Simulation summary

- Sn3MnO8 in P2_1/c, No. 14: r2SCAN+rVV10 (remark: the crystal is unstable) energy cost of O2 loss 2.32 eV per molecule
- PtNi3N (111) surface in Pm-3m, No. 221: r²SCAN γ_surf 1.88 J/m^2
- AlMgLiS3 in Cc, No. 9: GW (G0W0 from r2SCAN) calculated band gap E_g 5.87 eV
- Bi2Co4FeMn3 in I4/mmm, No. 139: r²SCAN heat of formation -0.05 eV/atom
- In24Ra28OSe19 in Cm, No. 8: HSE06 calculated band gap E_g 0.00 eV
- AlNi2Si in P6_3/mmc, No. 194: r²SCAN modulus of rigidity 97 GPa, Young's modulus E 247 GPa
- Al3Rh2La in Cmcm, No. 63, elements: metals: r²SCAN lowest antisite pair formation energy 1.78 eV
- CdZnNH2F3 in P2_1, No. 4: HSE06 calculated band gap E_g 4.43 eV
- SiO2 in Cmc2_1, No. 36: r²SCAN calculated band gap E_g 6.54 eV [lab value: SiO2 (amorphous): band gap = 8.9 eV (approximate)]
- Pb2ZrO4 in P42/mbc: r²SCAN bulk elastic modulus 53 GPa
- HfSm2N3 in P-3m1, No. 164: r²SCAN bulk elastic modulus 195 GPa
- Hf2ReIr in Fm-3m, (211) surface: r²SCAN electron work function 3.73 eV
- Rh2Ho3Si3 in Cmcm, No. 63: r²SCAN (remark: 4f levels left out) calculated band gap E_g 0.00 eV
- Ti2TlRbO5 in Cm, No. 8, Al dopant on a Ti site (Al_Ti): the study of a defect (r2SCAN, against HSE06's band edges, with one trapped carrier's self-interaction removed) dopant formation energy at mid-gap 0.51 eV
- Al5LiAs4Se2 in Pmc2_1, No. 26: r2SCAN+rVV10 cell volume per atom 22.8 Å³/atom
- In2CdGeAs4 in I-42m, No. 121: r2SCAN+rVV10 net magnetic moment μ 0.00 Bohr magnetons per atom
- 2H-TaNaS2: r²SCAN heat of formation -1.37 eV/atom
- ordered Mg0.5Hg0.5GeP2 in I-4, No. 82: r2SCAN+rVV10 modulus of rigidity 37 GPa, Young's modulus E 96 GPa
- Cu2SiTe2Se in Cmc21, (100) surface: r2SCAN+rVV10 E_vac − E_VBM 4.69 eV
- TaTi2C3 in P4/nmm, No. 129: r²SCAN net magnetic moment μ 0.00 Bohr magnetons per atom
- AcLi3N2 in Ia-3, No. 206: r²SCAN heat of formation -0.71 eV/atom
- Al3BaLiN4 in P4_2/m, No. 84: HSEsol net magnetic moment μ 0.00 Bohr magnetons per atom
- Al3VO6 in R-3: r2SCAN+U modulus of rigidity 137 GPa, Young's modulus E 346 GPa
- MoTa6PtLa8O32 in P1, No. 1: r²SCAN modulus of rigidity 66 GPa, Young's modulus E 170 GPa